Computed values

| compound | space group | method | result |
|---|---|---|---|
| Tl8NpS6 | R-3 | hybrid DFT (HSE06) | computed Eg (direct) 1.80 eV |
| CaZrGeO5 | P-1 | DFT (r2SCAN) | computed Eg (direct) 4.53 eV |
| Rb2BiNpSe4 | P2/m | r²SCAN+rVV10 | computed Eg (direct) 1.04 eV; computed band gap in the presence of spin-orbit coupling 0.43 eV |
| NaLi2Mg2SbO6 | C2/m | DFT (r2SCAN) | computed Eg (direct) 4.62 eV; computed band gap in the presence of spin-orbit coupling 4.47 eV |
| Na2ZnSi2S6 | Cc | DFT (r2SCAN) | computed Eg (direct) 3.73 eV |
| BiCdSe2Br | C2/m | hybrid DFT (HSE06) | computed Eg (direct) 2.02 eV; computed band gap in the presence of spin-orbit coupling 1.64 eV; computed minimum direct band gap with spin-orbit coupling 1.64 eV |
| Cs6HCl3F2 | C2/m | hybrid DFT (HSE06) | computed Eg (direct) 4.72 eV; computed band gap in the presence of spin-orbit coupling 4.68 eV |
| Sr2BiCmO6 | P21/c | hybrid DFT (HSE06) | computed Eg (direct) 2.75 eV |
| C24H30N2O6 | P1 | hybrid DFT (HSE06) | computed Eg (direct) 4.05 eV; computed band gap in the presence of spin-orbit coupling 4.05 eV |
| Cs3La2AcS6 | C2/m | hybrid DFT (HSE06) | computed Eg (direct) 3.49 eV; computed band gap in the presence of spin-orbit coupling 3.34 eV; computed minimum direct band gap with spin-orbit coupling 3.44 eV |
| Cm(IO3)3 | P21/c | hybrid DFT (HSE06) | computed Eg (direct) 4.92 eV; computed band gap in the presence of spin-orbit coupling 4.08 eV |
| CsLiNpCl6 | P-31c | r²SCAN+U | computed Eg (direct) 2.52 eV; computed band gap in the presence of spin-orbit coupling 2.27 eV |